Computed values

bare AlN(10-10), surface Al atom (bonded to 4 N, and to Al of the adsorbate; 1.1 Å below the adsorbate-free surface's top heavy atom) beside intact adsorbed AlCl3, coverage 1.08 per nm² by r²SCAN+rVV10 (remark: at best metastable, as a reacted form is lower) => shortest Al–N bond length 1.80 angstrom, maximum bond distance r_max(Al–N) 1.88 angstrom, d(Al_surf–Al_ads) 2.44 angstrom